Formula; Symmetry; Case; Functional; Remark; Result; observed
Ca2IrO4; I4/mmm; -; GGA-PBEsol; -; formation energy -1.99 eV/atom; -
YNbGe; I4/mmm; -; GGA-PBEsol; -; formation energy -0.68 eV/atom; -
CsNiS2; Immm; -; GGA-PBEsol; -; formation energy -0.66 eV/atom; -
Ne; Fm-3m; -; r2SCAN+D3(BJ); doubtful: two programs disagree under rVV10; harmonic mean of the directional hole effective masses 5.431 m_0; -
Zn2HgSe3; P1; lattice parameters set to Zn2HgS3 values; DD-r2SCANH; -; calculated minimum direct energy gap 1.726 eV; -
HfCl4; P2/c; -; rVV10; -; electron effective mass 2.36 m_0; -
MnFeCo4Ga2; R-3m; R-3m configuration, 100% heteroatomic pairs; GGA-PBEsol; -; volume per atom 11.2 Å3/atom; -
SrLaZn2Si2; P-3m1; +1.5% biaxial strain in the (0001) plane; r²SCAN; -; "electronic DOS in a window of about ±0.2 eV centered on the Fermi energy 0.372 states/eV per atom; E_strain 5.078 meV per atom; mean in-plane stress (negative in compression) 2.345 GPa"; -
Al3B2N3As2; R3m; -; PET-MAD-S 1.6 (machine-learned potential); -; formation energy -0.50 eV/atom; -
C2N2Se4; P21/c; -; optB88-vdW; -; calculated minimum direct energy gap 1.818 eV; -
GaAlNSb; P2/m; -; r²SCAN; -; volume per atom 21.7 Å3/atom; -
Zn5Cu; P4/mmm; -; HSE; doubtful: it includes the strain energy of another functional's geometry; formation energy 0.02 eV/atom; -
ReO3-type WO3; -; at a pressure of 5 GPa; GLLB-SC; doubtful; harmonic mean of the directional hole effective masses 0.951 m_0; -
CrFe2Ru; I-4m2; -; PET-OMat-S (machine-learned potential); -; bulk modulus K 54 GPa; -
hexagonal La2O3; P-3m1; -; QSGW; -; calculated minimum direct energy gap 6.517 eV; La2O3 (C-form, Ia-3): optical gap = 5.6 eV (film, onset of strong absorption, UV absorption edge)
ScCuGa2; Cmcm; -; HSE; -; volume per atom 16.2 Å3/atom; -